First-principles data

| Compound | Space group | Method | ΔE_f [eV/atom] | measured |
|---|---|---|---|---|
| As1 Rb1 Sr1 | P4/nmm | DFT (r2SCAN) | -0.97 | - |
| SrMnO3 | Pm-3m | r2SCAN+rVV10 | -2.67 | - |
| Cs2RbMoO3F3 | R3m | DFT (r2SCAN) | -2.69 | - |
| Be1 Mn1 | Pm-3m | DFT (r2SCAN) | -0.14 | - |
| V2SiO4 | Fd-3m | DFT (r2SCAN) | -2.62 | - |
| zincblende manganese selenide | F-43m | DFT (r2SCAN) | -0.94 | MnSe (Fm-3m): formation enthalpy -154.9 kJ/mol |
| Mn4Ru2TlTe2 | P4/nmm | DFT (r2SCAN) | -0.26 | - |